Simulation summary

formula	space group	functional	result
PbS2H2	Pm, monoclinic	DFT (r2SCAN)	CB effective mass mn* within the layers 0.19 m_e; conduction-band density-of-states effective mass 0.46 m_e; effective DOS Nc (T = 300 K) 7.9e+18 cm⁻³; energy separation to the next conduction band 1.35 eV; mh* 0.48 m_e; hole eff. mass (in-plane) 0.37 m_e
UBr3Cl	C2/m, monoclinic	r²SCAN+rVV10	CB effective mass mn* within the layers 3.5 m_e; conduction-band density-of-states effective mass 2.5 m_e; effective DOS Nc (T = 300 K) 9.9e+19 cm⁻³; separation between the lowest conduction band and the next one of the same spin 0.09 eV; separation between the spin-up and spin-down conduction band minima 0.97 eV; mh* 17 m_e
C12H10O12Pb3	C2/c, monoclinic	r²SCAN+rVV10	CB effective mass mn* within the layers 4.4 m_e; conduction-band density-of-states effective mass 3.1 m_e; effective DOS Nc (T = 300 K) 1.3e+20 cm⁻³; energy separation to the next conduction band 0.01 eV; mh* 17 m_e; hole eff. mass (in-plane) 13 m_e
PuTl4Cl7	C2/m, monoclinic	r²SCAN+rVV10	CB effective mass mn* within the layers 12 m_e; conduction-band density-of-states effective mass 13 m_e; effective DOS Nc (T = 300 K) 1.1e+21 cm⁻³; separation between the lowest conduction band and the next one of the same spin 0.12 eV; valence-band density-of-states effective mass 21 m_e; VB effective density of states at 300 K 2.3e+21 cm⁻³
BiPCl	C2/m, monoclinic	r²SCAN+rVV10	CB effective mass mn* within the layers 0.31 m_e; conduction-band density-of-states effective mass 0.48 m_e; effective DOS Nc (T = 300 K) 8.4e+18 cm⁻³; energy separation to the next conduction band 1.00 eV; mh* 0.64 m_e; hole eff. mass (in-plane) 0.49 m_e
V3OF11	P21, monoclinic	r²SCAN+U+rVV10	CB effective mass mn* within the layers 16 m_e; conduction-band density-of-states effective mass 15 m_e; effective DOS Nc (T = 300 K) 1.4e+21 cm⁻³; separation between the lowest conduction band and the next one of the same spin 0.00 eV; separation between the spin-up and spin-down conduction band minima 0.01 eV; mh* 12 m_e
C20H16Cd2N10O16	P-1, triclinic	r²SCAN+rVV10	CB effective mass mn* within the layers 18 m_e; conduction-band density-of-states effective mass 14 m_e; effective DOS Nc (T = 300 K) 1.3e+21 cm⁻³; energy separation to the next conduction band 0.01 eV; mh* 27 m_e; hole eff. mass (in-plane) 20 m_e
GdSeI	Pmmn, orthorhombic	r²SCAN+rVV10	CB effective mass mn* within the layers 3.9 m_e; conduction-band density-of-states effective mass 9.1 m_e; effective DOS Nc (T = 300 K) 6.8e+20 cm⁻³; separation between the lowest conduction band and the next one of the same spin 0.00 eV; mh* 0.99 m_e; hole eff. mass (in-plane) 0.98 m_e
CdHg2GeF6	C2/m, monoclinic	r²SCAN+rVV10	CB effective mass mn* within the layers 0.77 m_e; conduction-band density-of-states effective mass 0.94 m_e; effective DOS Nc (T = 300 K) 2.3e+19 cm⁻³; energy separation to the next conduction band 2.34 eV; mh* 2.9 m_e; hole eff. mass (in-plane) 4.3 m_e
KMoH2Cl8	P-1	r²SCAN+U+rVV10	CB effective mass mn* within the layers 2.9 m_e; conduction-band density-of-states effective mass 2.8 m_e; effective DOS Nc (T = 300 K) 1.2e+20 cm⁻³; separation between the lowest conduction band and the next one of the same spin 0.10 eV; separation between the spin-up and spin-down conduction band minima 0.77 eV; mh* 6.1 m_e
Zr2Te4O11Br2	P-1	r²SCAN+rVV10	CB effective mass mn* within the layers 2.1 m_e; conduction-band density-of-states effective mass 3.6 m_e; effective DOS Nc (T = 300 K) 1.7e+20 cm⁻³; energy separation to the next conduction band 0.07 eV; mh* 0.80 m_e; hole eff. mass (in-plane) 0.72 m_e
PbAg2F6	P-1, triclinic	r²SCAN+rVV10	CB effective mass mn* within the layers 1.6 m_e; conduction-band density-of-states effective mass 9.9 m_e; effective DOS Nc (T = 300 K) 7.8e+20 cm⁻³; separation between the lowest conduction band and the next one of the same spin 0.01 eV; mh* 1.7 m_e; hole eff. mass (in-plane) 1.1 m_e
NiSb2F12	P-1	r²SCAN+U+rVV10	CB effective mass mn* within the layers 0.73 m_e; conduction-band density-of-states effective mass 0.73 m_e; effective DOS Nc (T = 300 K) 1.5e+19 cm⁻³; separation between the lowest conduction band and the next one of the same spin 0.30 eV; hole eff. mass (in-plane) 42 m_e; valence-band density-of-states effective mass 18 m_e
α-titanium phosphate (Ti(HPO4)2·H2O)	-	r²SCAN+rVV10	CB effective mass mn* within the layers 4.6 m_e; conduction-band density-of-states effective mass 12 m_e; effective DOS Nc (T = 300 K) 1.1e+21 cm⁻³; energy separation to the next conduction band 0.00 eV; mh* 8.8 m_e; hole eff. mass (in-plane) 6.1 m_e
NaGa(NH2)4	P21/c	r²SCAN+rVV10	CB effective mass mn* within the layers 0.45 m_e; conduction-band density-of-states effective mass 0.44 m_e; effective DOS Nc (T = 300 K) 7.3e+18 cm⁻³; energy separation to the next conduction band 0.88 eV; mh* 8.8 m_e; hole eff. mass (in-plane) 6.9 m_e
tritin tetraoxide	P21/c, monoclinic	r²SCAN+rVV10	CB effective mass mn* within the layers 0.46 m_e; conduction-band density-of-states effective mass 1.0 m_e; effective DOS Nc (T = 300 K) 2.7e+19 cm⁻³; energy separation to the next conduction band 0.52 eV; mh* 1.6 m_e; hole eff. mass (in-plane) 1.5 m_e
C7H5CuN4S	P21/c, monoclinic	r²SCAN+rVV10	CB effective mass mn* within the layers 5.4 m_e; conduction-band density-of-states effective mass 5.9 m_e; effective DOS Nc (T = 300 K) 3.6e+20 cm⁻³; energy separation to the next conduction band 0.00 eV; mh* 3.9 m_e; hole eff. mass (in-plane) 2.6 m_e
C15H10CsNO5	P21, monoclinic	r²SCAN+rVV10	CB effective mass mn* within the layers 3.9 m_e; conduction-band density-of-states effective mass 5.8 m_e; effective DOS Nc (T = 300 K) 3.5e+20 cm⁻³; energy separation to the next conduction band 0.22 eV; mh* 13 m_e; hole eff. mass (in-plane) 11 m_e
Ba(OH)2·H2O	Pmc21	r²SCAN+rVV10	CB effective mass mn* within the layers 0.50 m_e; conduction-band density-of-states effective mass 0.49 m_e; effective DOS Nc (T = 300 K) 8.6e+18 cm⁻³; energy separation to the next conduction band 0.85 eV; mh* 2.3 m_e; hole eff. mass (in-plane) 1.5 m_e
TlBrCl4	C2/c, monoclinic	r²SCAN+rVV10	CB effective mass mn* within the layers 1.5 m_e; conduction-band density-of-states effective mass 1.3 m_e; effective DOS Nc (T = 300 K) 3.7e+19 cm⁻³; energy separation to the next conduction band 0.35 eV; mh* 3.5 m_e; hole eff. mass (in-plane) 2.4 m_e
ordered CaBr1.5Cl0.5	C2/m, monoclinic	r²SCAN+rVV10	CB effective mass mn* within the layers 0.76 m_e; conduction-band density-of-states effective mass 1.7 m_e; effective DOS Nc (T = 300 K) 5.5e+19 cm⁻³; energy separation to the next conduction band 0.24 eV; mh* 1.7 m_e; hole eff. mass (in-plane) 2.8 m_e
Na5H29I2O24	P-1	r²SCAN+rVV10	CB effective mass mn* within the layers 1.4 m_e; conduction-band density-of-states effective mass 1.4 m_e; effective DOS Nc (T = 300 K) 4e+19 cm⁻³; energy separation to the next conduction band 0.77 eV; valence-band density-of-states effective mass 23 m_e; VB effective density of states at 300 K 2.8e+21 cm⁻³
Sn2UCl8	C2/m, monoclinic	r²SCAN+rVV10	CB effective mass mn* within the layers 3.6 m_e; conduction-band density-of-states effective mass 6.8 m_e; effective DOS Nc (T = 300 K) 4.5e+20 cm⁻³; separation between the lowest conduction band and the next one of the same spin 0.00 eV; mh* 9.0 m_e; hole eff. mass (in-plane) 6.0 m_e
NpCl3F	C2/m, monoclinic	r²SCAN+rVV10	CB effective mass mn* within the layers 4.6 m_e; conduction-band density-of-states effective mass 3.8 m_e; effective DOS Nc (T = 300 K) 1.9e+20 cm⁻³; separation between the lowest conduction band and the next one of the same spin 0.18 eV; separation between the spin-up and spin-down conduction band minima 0.86 eV; mh* 6.6 m_e